Calculated properties

HISS+SOC run on PdIrGeSi (space group Pmn21) finished: mean atomic volume = 14.8 Å^3/atom